According to r²SCAN, the Σ5 (310)[001] symmetric tilt grain boundary in bcc Mo (remark: not checked against measurements) has a work of separation of 4.90 J/m².
At the r²SCAN level, the Σ5 (310)[001] symmetric tilt grain boundary in fcc Al (remark: not checked against measurements) shows a work of separation of 1.70 J/m².
According to r²SCAN, the Σ17 (410)[001] STGB in CsCl-type NiAl (remark: not checked against measurements) has a work of separation of 3.59 J/m².
According to RPBE, CsCl-type RuAl(110) / 14.3 O atoms nm⁻² / CsCl-type RuAl(110) (bottom-to-top order, close-packed directions parallel) (remark: the same calculation in r2SCAN missed its lab check; an idealized interface; the parted faces rebuild; a lower structure may exist) has a work of separation (at the weakest cut) of 1.18 J/m².
According to r²SCAN, the Σ3 (112)[1-10] symmetric tilt grain boundary in bcc Nb (remark: not checked against measurements) has a work of separation of 4.81 J/m².
According to r²SCAN, the coincidence interface of RhAl(110) with O-terminated α-quartz SiO2(0001) (coincidence-site match of 10:6 surface cells, θ = 0°, SiO<sub>2</sub> strain 0.9%, -1.1%) (remark: this method missed its lab check; an idealized interface; a lower structure may exist; the partner has distorted; the bare oxygen-rich face may have a lower form; its electronic or magnetic state is unsure) has a work of separation (each face keeping its interfacial atoms) of 5.13 J/m².
According to GGA-PBEsol, the Σ = 5 (670)/(9-20) asymmetrical tilt boundary about [001] in face-centred cubic Cu (remark: not checked against measurements) has a work of separation of 2.90 J/m².
According to RPBE, the (32-54) twin boundary in WC-type MoP (remark: not checked against measurements) has a work of separation of 2.17 J/m².
At the r²SCAN level, a junction of two Cu3Au-type Al<sub>3</sub>Sc(111) electrodes separated by a layer of O with an areal density of 27.7 atoms nm⁻² (lower layer first, close-packed directions parallel, aligned electrodes) (remark: this method missed its lab check; an idealized interface; the parted faces rebuild; a lower structure may exist) shows a work of separation (at the weakest cut) of 2.27 J/m².
At the RPBE level, a Σ = 13 (510) symmetrical tilt boundary about [001] in b.c.c. tantalum (remark: not checked against measurements) shows a work of separation of 3.56 J/m².
At the GGA-PBEsol level, the [1-10] asymmetric tilt Σ3 (22-1)/(001) GB of C (diamond structure) (remark: not checked against measurements; a lower structure may exist; may not be converged) shows a work of separation of 8.10 J/m².
At the RPBE level, the Σ59 (553)[1-10] symmetric tilt grain boundary in CsCl-type RhAl (remark: not checked against measurements) shows a work of separation of 2.56 J/m².
According to RPBE, the (213) twin boundary in MoSi<sub>2</sub> with the C11b structure (remark: not checked against measurements) has a work of separation of 3.45 J/m².
At the GGA-PBEsol level, the Σ29 (423)[11-2] symmetric tilt grain boundary in diamond-cubic Si (remark: not checked against measurements) shows a work of separation of 2.40 J/m².
According to r²SCAN, the Σ31 (7-32)[11-2] symmetric tilt grain boundary in CsCl-type IrAl (remark: not checked against measurements) has a work of separation of 3.44 J/m².
At the RPBE level, the Σ5 (310)[001] symmetric tilt grain boundary in θ-CuAl2 (remark: not checked against measurements) shows a work of separation of 2.00 J/m².
According to HSE06, the (212) twin boundary in rutile SnO2 (remark: not checked against measurements) has a work of separation of 2.30 J/m².
At the r²SCAN level, the NiSi<sub>2</sub>/C/NiSi<sub>2</sub> stack (fluorite (111) leads, both Si-terminated, 8 C atoms/nm²) (lower layer first, close-packed directions parallel, aligned electrodes) (remark: this method missed its lab check; an idealized interface; a lower structure may exist) shows a work of separation (at the weakest cut) of 2.04 J/m².
According to RPBE, the (11-20) twin plane in WC-type WC (remark: not checked against measurements) has a work of separation of 4.49 J/m².
At the r²SCAN level, the Σ49 (9-14)[11-2] symmetric tilt grain boundary in fcc Ir (remark: not checked against measurements; the work of separation may be too high; may not be converged) shows a work of separation of 4.68 J/m².
At the r²SCAN level, the bcc Mo(110) / 7.1 C atoms per nm² / bcc W(110) junction (bottom-to-top order, ≤0.3% strain, close-packed directions aligned) (remark: this method missed its lab check; an idealized interface; a lower structure may exist) shows a work of separation (at the weakest cut) of 5.15 J/m².
At the GGA-PBEsol level, the BCC W asymmetric tilt GB (Σ3, GB planes (55-4)/(-1-18), tilt axis [1-10]) (remark: not checked against measurements) shows a work of separation of 6.72 J/m².
According to RPBE, a (21-31) twin boundary in hcp hafnium (remark: not checked against measurements; may depend on the cell's size; the boundary is a wide layer) has a work of separation of 2.74 J/m².
At the r²SCAN level, (10-14)[1-210] STGB in hcp Ru (remark: not checked against measurements) shows a work of separation of 4.66 J/m².
At the GGA-PBEsol level, the Σ7 (41-50)[0001] symmetric tilt grain boundary in hcp Zr (remark: not checked against measurements; a lower structure may exist; the work of separation may be too high; may not be converged; the cut leaves faces that lie above the crystal's plain ones; may depend on the cell's size; the boundary is a wide layer) shows a work of separation of 3.57 J/m².
At the RPBE level, the Σ37 (610)[001] symmetric tilt grain boundary in fcc Rh (remark: not checked against measurements) shows a work of separation of 3.08 J/m².
According to RPBE, the (111)[1-10] symmetric tilt boundary of C11b-WSi<sub>2</sub> (remark: not checked against measurements; the cut leaves faces that lie above the crystal's plain ones) has a work of separation of 2.90 J/m².
At the RPBE level, the Σ5 (110)/(7-10)[001] asymmetric tilt grain boundary in rock-salt TiN (remark: not checked against measurements; may depend on the cell's size) shows a work of separation of 1.20 J/m².
According to r²SCAN, the (41-54) twin boundary in WC-type TaN (remark: not checked against measurements; a lower structure may exist; the cut leaves faces that lie above the crystal's plain ones) has a work of separation of 3.64 J/m².
According to r²SCAN, the C49 ZrSi<sub>2</sub>(001)/Cl/C49 ZrSi<sub>2</sub>(001) junction with 7.3 Cl atoms/nm² (bottom-to-top order, close-packed directions parallel) (remark: this method missed its lab check; an idealized interface; the parted faces rebuild; a lower structure may exist) has a work of separation (at the weakest cut) of 0.45 J/m².
According to r²SCAN, the (121) twin boundary in monoclinic HfO2 (remark: not checked against measurements) has a work of separation of 2.17 J/m².
At the r²SCAN level, the Σ13 (320)[001] symmetric tilt grain boundary in β-Sn (remark: not checked against measurements; r2SCAN puts another bulk phase lower; may depend on the cell's size) shows a work of separation of 0.74 J/m².